## H–Si(100)(2×1) with one Si–H bond per dimer atom, band of the bend of SiH bonded to three Si (2 modes per cell) at the reacting site before the step Si-H* + SiPh(OMe)3 → Si-SiPh(OMe)2* + MeOH, cell area 1.2 nm²
r2SCAN+rVV10 results
position of the band's lowest-lying mode in the harmonic approximation: 613 cm-1
highest harmonic frequency in the band: 621 cm-1

## α-cristobalite SiO2(101) with 4.9 single silanols per nm², band of the antisymmetric C-H stretch of CH3 bonded to Ga (4 modes per cell) at the reacting site after the step Hf-O-H* + GaMe3 → Hf-O-GaMe2* + CH4 (earlier: HfCl4 binds at O-H and loses Cl as HCl, then H2O replaces the grafted group's Cl with OH, releasing HCl (three times)), 1.6 nm² cell
r2SCAN+rVV10 results
remark: such values missed their lab check in r2SCAN+rVV10; the product may have lower forms
position of the band's lowest-lying mode in the harmonic approximation: 3101 cm-1
highest harmonic frequency in the band: 3117 cm-1

## clean (100) face of germanium with p(2×2)-ordered buckled dimers, band of the Ge-Cl stretch of Cl bonded to Ge (2 modes per cell) at the reacting site after the step MoO2Cl* → MoO2* + Cl* (earlier: MoO2Cl2 dissociates at its bond to Cl), cell area 1.3 nm²
r2SCAN+rVV10 results
remark: the product may have lower forms
position of the band's lowest-lying mode in the harmonic approximation: 381 cm-1
highest harmonic frequency in the band: 395 cm-1

## NH₂/NH-terminated β-Si₃N₄(0001) (6.0 NH₂ nm⁻², 6.0 NH nm⁻²), band of the rock of CH3 bonded to Si (the higher in wavenumber of 2 such; 2 modes per cell) at the reacting site after the step N-H* + SiMe2(NMe2)2 → N-SiMe2(NMe2)* + HNMe2, cell area 1.5 nm²
r2SCAN+rVV10 results
remark: such values missed their lab check in r2SCAN+rVV10; the product may have lower forms
position of the band's lowest-lying mode in the harmonic approximation: 842 cm-1
highest harmonic frequency in the band: 856 cm-1